Calculated properties

| Compound | Space group | Case | measured | Theory | Remark | Result |
|---|---|---|---|---|---|---|
| ZB GaAs | - | uniaxial [110] strain of +2.4%, laterally clamped | unstrained GaAs (F-43m): band gap 1.42 eV (300 K) | HSE06@PBE | - | calculated smallest valence-to-conduction band gap at the same k-point 0.953 eV |
| WSiC$_2$ | P$\bar{4}$m2 | - | - | SevenNet-0 (machine-learned potential) | - | Voigt–Reuss–Hill shear modulus 45.34 GPa; Hill-averaged Young's modulus 127.9 GPa; second-order elastic constant C$_{11}$ 377.4 GPa; second-order elastic constant C$_{12}$ 124.1 GPa; second-order elastic constant C$_{13}$ 212.6 GPa; second-order elastic constant C$_{33}$ 284.6 GPa |
| CuBr | P6$_3$mc | with the lattice vectors of CuCl | unstrained CuBr (zincblende, F-43m): electron mass 0.2 m_e | DFT-PBE | - | electron effective mass 0.15 m0 |
| α-GeTe | R3m | external pressure of 1 GPa | GeTe (R3m) at ambient pressure: bulk modulus 49.9 GPa | DFT-PBEsol | - | incompressibility 50 GPa |
| B2AsSb | R3m | at 8 GPa | - | rSCAN | - | calculated band gap 0.8 eV |
| ZrSiC$_2$ | P3m1 | - | - | DFT-PBEsol | doubtful | total (electronic + ionic) dielectric constant 23 |
| LiBGeO$_4$ | I$\bar{4}$ | - | - | WC | doubtful: it includes the strain energy of another functional's geometry | formation enthalpy -2.1 eV per atom |
| TiSiC$_2$ | P$\bar{4}$m2 | biaxially strained by -0.8% in the (110) plane | - | HSEsol | doubtful: the step to a band edge, which was taken from another method's bands, may not hold here | calculated band gap 1.5 eV |
| Ta$_2$VB$_6$ | R$\bar{3}$m | - | - | DFT-PBE | - | volume per atom 9 Å^3/atom |
| Sn | Cmce | - | - | DFT-PBEsol | - | electronic density of states near the Fermi level (within about 0.4 eV) 0.496 states/eV per atom; ω$_{max}$(Γ) of the simulation cell 137.2 cm-1 |
| B$_2$NP | I$\bar{4}$2d | biaxially strained by +1.5% in the (110) plane | - | rVV10 | - | electron effective mass 0.36 m0 |
| W$_2$Ag | P$\bar{3}$m1 | - | - | DFT-PBEsol | - | electronic density of states near the Fermi level (within about 0.2 eV) 0.691 states/eV per atom; Fermi velocity averaged over the Fermi surface 4.487 10⁵ m/s; free-carrier plasma energy averaged over all directions 5.675 eV; intraband plasma energy for polarisation parallel to the basal plane 5.463 eV; ħω_p,c 6.076 eV; direction-averaged ρλ 9.080 10⁻¹⁶ Ω m² |